DFT results

Task: estimate the ωB97M-V//r²SCAN+rVV10 result for DMA/GaP(110), bare surface (coverage 0.80 per nm², intact) (remark: the same calculation in r2SCAN+rVV10 missed its lab check).
Answer: electronic adsorption energy ΔE_ads, exothermic negative -1.65 eV

Task: estimate the r2SCAN result for a titanium–nitrogen defect pair (Ti_Mo–N_S) in 2H-moly disulfide in P6_3/mmc, hexagonal (2H polytype, at the measured lattice, charge -1, Cs symmetry, atom: the defect's N, with 1 Ti and 2 Mo as neighbours).
Answer: Einstein wavenumber ν̃_E in the stiffest direction with the remaining atoms held fixed 594 cm⁻¹, middle principal Einstein frequency of the atom with the rest of the lattice held fixed 533 cm⁻¹ and lowest vibrational wavenumber from the single-atom partial Hessian (all other atoms frozen) 504 cm⁻¹

Q: What does r2SCAN give for Sr on Zr's site next to a vacancy of O in monoclinic ZrO2 in P21/c (in its lowest form at each charge) (remark: not checked against measurements)?
A: The relaxation volume in charge state 0 is 8.0 Å^3, the slope of the defect formation energy versus biaxial strain in the (001) plane (tensile positive) for charge state 0 is -138 meV/% and the slope of defect formation energy vs. axial tensile strain, uniaxial stress in the [100] direction, q = 0 is -33 meV/%.

Q: What does PBEsol on HSE06 geometries give for O on N's site next to Sc on Al's site in wurtzite AlN in P63mc (charge 0, spin 1/2, about C1 symmetry, nucleus: Al with 4 N at 1.87 to 1.90 Å, 5.31 Å from the atom with the most spin) (remark: the isotropic part lacks core polarization)?
A: The ²⁷Al Fermi contact coupling A_iso is 34.8 MHz and the ²⁷Al dipolar hyperfine coupling b (A∥ = a_iso + 2b) is 1.47 MHz.

Q: What does PBE0-D4//rev-vdW-DF2 give for solid Mg(C2H12B2N)2(dme) (C2H12B2N has SMILES [BH3-][N+]([BH3-])(C)C) (molecular crystal, space group C2/c, 4 formula units per primitive cell) (remark: the same calculation in rev-vdW-DF2 missed its lab check on differences between like compounds)?
A: The ΔE_sub (static, no vibrations) is 108.9 kJ mol⁻¹, the sublimation enthalpy ΔH_sub at 298 K is 105.6 kJ mol⁻¹ and the D4 vdW part of the vibrationless sublimation energy is 93.7 kJ mol⁻¹.

Q: What does rev-vdW-DF2 give for the reaction Pt(CH3)2(cod)(g) + 10 HCOOH(g) → Pt(s) + 20 CO(g) + 19 H2(g) (cod: 1,5-cyclooctadiene) (remark: this method missed its lab check, putting depositions too far uphill)?
A: The electronic reaction energy ΔEr is 25.44 eV, the Gibbs free energy of reaction at 200 °C and 1 bar partial pressure of each gas is 2.21 eV, the Gibbs free energy of reaction at 300 °C and 1 bar partial pressure of each gas is -1.64 eV and the Gibbs free energy of reaction at 400 °C and 1 bar partial pressure of each gas is -5.52 eV.

Task: estimate the PBE0-D3(BJ) on r²SCAN+rVV10 geometries result for the reaction Ta-O + HCl → Ta-Cl + H-O of one molecule with one Ta-O bond in amorphous-phase Ta2O5 (at one 1.87 Å bond picked as typical, with the attacked Ta bonded to 6 O, and the leaving O to 2 Ta at an angle of 135° to the bond) (remark: a learned potential made the glass).
Answer: computed band gap at Γ of the host cell before the molecule is added 5.48 eV

Q: What does r2SCAN give for an Zr atom dissolved interstitially in amorphous Cu50Ta50 (relaxed from the largest voids, mean over sites) (remark: this method missed its lab check; a learned potential made the glass; other atoms move most in some hops; single hops understate the barrier to diffusion)?
A: The minimum single-hop barrier is 1.44 eV.

Q: What does r2SCAN give for Hf_Zn-doped Zn2SnO4 (P4122) at 6.25% site fraction, 1.5×10²¹ Hf/cm³ (periodic array of neutral dopants, site beside 6 O, at the undoped r2SCAN lattice, site symmetry 2) (remark: not checked against measurements; another form is close in energy, and other methods may prefer it)?
A: The SOC-induced change in EF − E_CBM (undoped host, rigid-band approximation, same electron concentration) is -0.001 eV.

Task: estimate the r²SCAN molecular dynamics result for one impact of a neutral 25 eV Ar atom on single free-standing layer of hexagonal BN (incident along the normal, on a line that passes 0.71 Å from B at the top and 0.73 Å from N at the top, slab at 0 K, depths below the host's highest atom, negative above it) (remark: one trajectory, not a mean).
Answer: kinetic energy carried by the projectile 1.2 fs into the trajectory 25.03 eV, kinetic energy carried by the projectile 7.1 fs into the trajectory 24.83 eV, kinetic energy carried by the projectile 13 fs into the trajectory 23.06 eV, kinetic energy carried by the projectile 20.4 fs into the trajectory 13.52 eV, kinetic energy carried by the projectile 24.6 fs into the trajectory 6.35 eV and kinetic energy carried by the projectile 42.6 fs into the trajectory 0.12 eV

Q: What does PW6B95-D3(BJ)//ωB97X-D3(BJ) give for the reactant adduct Sb(N(CH3)2)3···NH2 of the gas-phase abstraction leading to Sb(CH3NCH2)(N(CH3)2)2 + NH3 (doublet) (remark: not checked against measurements)?
A: The relative enthalpy ΔH at 298 K (isolated reactants taken as zero) is -77.3 kJ mol⁻¹.

Task: estimate the TASK on r²SCAN geometries result for Si3Ge:Tl (P-4m2, [Tl] = 7.5×10²⁰ cm⁻³, 2.08% of Si sites) (ordered alloy, periodic array of neutral dopants, site beside 2 Si and 2 Ge, at the undoped r2SCAN lattice, site symmetry mm2, no spin-orbit coupling) (remark: not checked against measurements).
Answer: computed undoped host band gap 0.757 eV

Q: What does LAK on r²SCAN geometries give for heavily magnesium-doped GaP (F-43m, 1.5×10²¹ dopant atoms/cm³ on 6.25% of the gallium sites) (periodic array of neutral dopants, at the undoped r2SCAN lattice, no spin-orbit coupling) (remark: not checked against measurements)?
A: The energy shift of the top of the valence band on doping, with the cores of the host atoms lined up is 0.103 eV, the spectral weight retained by the valence band edge is 96 %, the Mg contribution to the valence band maximum is 0.8 %, the shift of the conduction band minimum on doping, referenced to the host atomic cores is 0.116 eV, the spectral weight PKm(k) of the conduction band edge state is 96 % and the Mg character of the CBM is 0.7 %.

Task: estimate the r²SCAN+rVV10//rev-vdW-DF2 result for the surface step Al(CH3)3(ads) → Al(CH3)2(ads) + CH3(ads) on Al/Rh-terminated RhAl(110) with a preadsorbed F coverage of 11.9 nm⁻² (1.01 nm² cell) (remark: the same calculation in rev-vdW-DF2 missed its lab check on clean surfaces' barriers; the layer has a lower arrangement that the search missed; the saddle has no imaginary mode on a rigid slab; the surface itself rearranges; counts from the reactant's rearranged layer; may include a further rebuilding of the surface).
Answer: apparent activation energy relative to the gas-phase reactant -2.23 eV

Task: estimate the r²SCAN+rVV10 result for Hf0.5Zr0.5O2, tetragonal, S.G. P42/nmc, C on 1.56% of anion sites, compensating O vacancies on 1.56% of O sites (stress-free, one quasi-random Hf16Zr16CO62 cell).
Answer: cell volume normalised by the number of cation sites 33.35 Å^3

Task: estimate the DD-PBE0 on HSE06 geometries result for a tantalum–calcium defect pair (Ta_Hf–Ca_Hf) in monoclinic hafnium(IV) oxide in P2_1/c, monoclinic (charge 0, spin 1/2, about C1 symmetry, nucleus: Ca with 7 O at 2.25 to 2.37 Å, part of the defect, 2.35 Å from the atom with the most spin) (remark: this charge is never the stable one; the isotropic part lacks core polarization).
Answer: ⁴³Ca Fermi contact coupling -9.71 MHz and anisotropic ⁴³Ca hyperfine constant b (A∥ = a + 2b) -2.48 MHz